r2SCAN with semicore states run on In-Ga-Zn oxide (amorphous, 5:1:3 metal atomic ratio), O atom (bonded to 3 In at 2.03 to 2.26 Å), quenched structure 5, no defects (remark: such values missed their lab check; a learned potential made the glass) finished: quadrupole coupling C_Q of ¹⁷O = 4.07 MHz
LAK on r2SCAN geometries run on amorphous indium-zinc oxide (1:2 In:Zn), O atom (bonded to 1 In and 3 Zn; 2.95 Å from the defect) at an O vacancy (charge 0; the missing O was bonded to 1 In and 2 Zn; nearest metals Zn at 1.6 Å, Zn at 1.6 Å, In at 1.9 Å, Zn at 3.3 Å and Zn at 3.4 Å) (remark: such values missed their lab check; a learned potential made the glass) finished: quadrupole coupling C_Q of ¹⁷O = -1.79 MHz
LAK on r2SCAN geometries run on amorphous In-Ga-Zn oxide (In:Ga:Zn = 3:2:1), O atom (bonded to 3 In and 1 Ga; 2.83 Å from the defect) at interstitial H (charge -1; as a hydroxyl; nearest metals In at 2.6 Å, Zn at 2.6 Å, In at 2.7 Å, Ga at 2.8 Å and Ga at 3.0 Å) (remark: such values missed their lab check; a learned potential made the glass; it may ionize in a larger cell; metals trap two of the electrons, and in HSE06 such forms are almost never as stable as charge +1; the sign means little, as η is near 1) finished: quadrupole coupling C_Q of ¹⁷O = -3.40 MHz
r²SCAN run on amorphous form of InGaZnO4, O atom (bonded to 1 In, 1 Ga and 1 Zn; 3.34 Å from the defect) at an O vacancy holding one H (charge -1; as H on metal; the missing O was bonded to 1 In, 1 Ga and 1 Zn; nearest metals Ga at 1.7 Å, Zn at 1.7 Å, In at 2.4 Å, Ga at 2.6 Å and In at 2.9 Å) (remark: such values missed their lab check; a learned potential made the glass; it may ionize in a larger cell; metals trap two of the electrons, and in HSE06 such forms are almost never as stable as charge +1; the sign means little, as η is near 1) finished: quadrupole coupling C_Q of ¹⁷O = 2.88 MHz, field-gradient asymmetry η = 0.93
HSE06 on r2SCAN geometries run on In-Ga-Zn oxide (amorphous, 1:4:1 metal atomic ratio), O atom (bonded to 2 Ga and 2 Zn; 2.94 Å from the defect) at an O vacancy (charge 0; the missing O was bonded to 1 In, 2 Ga and 1 Zn; nearest metals Ga at 1.5 Å, Zn at 1.8 Å, In at 2.3 Å, Ga at 2.8 Å and Zn at 3.1 Å) (remark: such values missed their lab check; a learned potential made the glass) finished: quadrupole coupling C_Q of ¹⁷O = 4.69 MHz
HSE06 on r2SCAN geometries run on amorphous indium-zinc oxide (5:1 In:Zn), O atom (bonded to 4 In; 3.94 Å from the defect) at an O vacancy with one H 2.3 Å away (charge -1; as H on metal; the missing O was bonded to 1 In and 2 Zn; the metals nearest to the vacant site are Zn at 1.5 Å, Zn at 1.6 Å, In at 1.8 Å, In at 3.0 Å and In at 3.7 Å) (remark: such values missed their lab check; a learned potential made the glass; it may ionize in a larger cell; metals trap two of the electrons, and in HSE06 such forms are almost never as stable as charge +1) finished: quadrupole coupling C_Q of ¹⁷O = 2.13 MHz
HSE06 on r2SCAN geometries run on amorphous indium-zinc oxide (1:1 In:Zn), O atom (bonded to 3 In; 3.54 Å from the defect) at an O vacancy with one H 2.0 Å away (charge -1; as H on metal; the missing O was bonded to 3 In and 1 Zn; the metals nearest to the vacant site are Zn at 1.5 Å, In at 2.0 Å, In at 2.3 Å, In at 2.8 Å and In at 3.0 Å) (remark: such values missed their lab check; a learned potential made the glass; it may ionize in a larger cell; metals trap two of the electrons, and in HSE06 such forms are almost never as stable as charge +1) finished: quadrupole coupling C_Q of ¹⁷O = 4.84 MHz
LAK on r2SCAN geometries run on amorphous indium-gallium oxide (3:1 In:Ga), O atom (bonded to 2 In and 1 Ga; to 2 In and 2 Ga without the defect; 2.48 Å from the defect) at an O vacancy with one H 3.7 Å away (charge -1; as H on metal; the missing O was bonded to 2 In and 1 Ga; the metals nearest to the vacant site are In at 2.0 Å, In at 2.0 Å, In at 3.4 Å, In at 3.4 Å and In at 3.5 Å) (remark: such values missed their lab check; a learned potential made the glass; metals trap two of the electrons, and in HSE06 such forms are almost never as stable as charge +1) finished: quadrupole coupling C_Q of ¹⁷O = 4.14 MHz
LAK on r2SCAN geometries run on amorphous indium-gallium oxide (1:1 In:Ga), O atom (neighbours In at 2.04 Å (which has 5 O), In at 2.05 Å (5 O), In at 2.22 Å (5 O); 2.55 Å from the defect) at an O vacancy holding one H (charge -1; as H on metal; the missing O was bonded to 3 In and 1 Ga; nearest metals In at 1.6 Å, Ga at 1.7 Å, In at 2.4 Å, In at 2.4 Å and Ga at 3.6 Å) (remark: such values missed their lab check; a learned potential made the glass; metals trap two of the electrons, and in HSE06 such forms are almost never as stable as charge +1; the sign means little, as η is near 1) finished: quadrupole coupling C_Q of ¹⁷O = -3.06 MHz, field-gradient asymmetry η = 0.97
LAK on r2SCAN geometries run on In-Ga-Zn oxide (amorphous, 1:3:6 metal atomic ratio), O atom (neighbours Ga at 1.81 Å (which has 4 O), Zn at 1.90 Å (4 O), Zn at 1.97 Å (4 O); 2.46 Å from the defect) at an O vacancy (charge 0; the missing O was bonded to 2 Ga and 2 Zn; nearest metals Ga at 1.5 Å, Zn at 1.6 Å, Zn at 2.3 Å, Ga at 2.7 Å and Ga at 3.5 Å) (remark: such values missed their lab check; a learned potential made the glass) finished: quadrupole coupling C_Q of ¹⁷O = 4.55 MHz, field-gradient asymmetry η = 0.74
r²SCAN run on amorphous indium-gallium oxide (1:5 In:Ga), O atom (bonded to 1 In and 2 Ga; 3.13 Å from the defect) at interstitial H (charge +1; as a hydroxyl; nearest metals Ga at 2.5 Å, Ga at 2.6 Å, In at 2.8 Å, Ga at 2.8 Å and Ga at 2.8 Å) (remark: such values missed their lab check; a learned potential made the glass; includes a lasting rearrangement of the glass) finished: quadrupole coupling C_Q of ¹⁷O = 5.32 MHz, field-gradient asymmetry η = 0.46
r²SCAN run on In-Ga-Zn oxide (amorphous, 2:3:1 metal atomic ratio), O atom (bonded to 2 Ga and 2 Zn; to 1 In, 2 Ga and 1 Zn without the defect; 3.40 Å from the defect) at an O vacancy (charge 0; the missing O was bonded to 2 In, 1 Ga and 1 Zn; nearest metals In at 1.9 Å, Ga at 2.2 Å, Zn at 2.4 Å, In at 2.8 Å and Ga at 3.5 Å) (remark: such values missed their lab check; a learned potential made the glass) finished: quadrupole coupling C_Q of ¹⁷O = 3.90 MHz, field-gradient asymmetry η = 0.15